| formula | symmetry | system | method | result |
|---|---|---|---|---|
| ZnBeTe$_{2}$ | P$\bar{4}$m2, No. 115 | NSP calculation | HSEsol | computed minimum direct band gap 2.68 eV; mass density 5.51 g/cm³ |
| HfGaGe(010) | Cmcm, No. 63 | - | r²SCAN+rVV10 | E$_{surf}$ 1.41 J/m2 |
| hexagonal MgB$_{2}$(0001) | - | - | r²SCAN+rVV10 | E$_{surf}$ 2.27 J/m2 |
| Sc$_{3}$Fe$_{7}$B$_{2}$(02$\bar{2}$1) | R$\bar{3}$m, No. 166 | - | r²SCAN | E$_{surf}$ 2.34 J/m2 |
| Ta4GaSi | P4/mcc | (101) surface | r²SCAN | E$_{surf}$ 2.73 J/m2 |
| TeSe$_{2}$ | C2, No. 5 | - | r²SCAN+rVV10 | mass density 5.48 g/cm³; E$_{compound}$ − E$_{competing}$ phases -5 meV per atom; cohesive energy (E$_{coh}$) 2.65 eV/atom |
| MoBe$_{8}$Sn$_{4}$Si$_{3}$As$_{16}$ | I$\bar{4}$, No. 82 | - | HSEsol | V/N 20.2 Å³ per atom |
| Cu$_{2}$InBS$_{4}$ | I$\bar{4}$, No. 82 | - | a calculation of effective masses (r²SCAN on HSE06's structure, without spin-orbit coupling) | average hole effective mass 1.50 m_0; effective hole mass m$_{h}$* along the direction of smallest mass 1.35 m_0; highest hole effective mass in any crystal direction 1.95 m_0; hole density-of-states effective mass 4.88 m_0; splitting between the top two valence bands at the VBM 0.82 eV; closest approach in energy of the top valence band to the next lower band around the VBM 0.01 eV |
| In$_{15}$GaSb$_{16}$ | Cm, No. 8 | - | r²SCAN+rVV10 | enthalpy of formation -0.19 eV/atom |
| Ca12(SO)(O2)5F12 | P1 | - | an optimally tuned hybrid | computed bandgap energy 7.04 eV |
| MgHgS$_{2}$ | I$\bar{4}$2d, No. 122 | - | HSE | magnetization M 0.00 μ_B/atom |
| Y$_{4}$Si$_{3}$ | I$\bar{4}$3d, No. 220 | - | DFT-LDA | B$_{0}$ 80 GPa |
| Sc3Pd4In | Im-3m | (111) surface | r²SCAN | E$_{surf}$ 1.33 J/m2 |
| TlCuZrSe$_{3}$ | Cmcm, No. 63 | - | r²SCAN | magnetization M 0.00 μ_B/atom |
| SmOF | R$\bar{3}$m, No. 166 | - | r²SCAN | STH level depth 2.28 eV; hole self-trapping energy 0.76 eV; energy barrier for small-polaron hopping of holes 0.128 eV |
| Ba$_{3}$Ta$_{4}$O$_{12}$ | Im$\bar{3}$m, No. 229 | - | HSE | enthalpy of formation -3.01 eV/atom |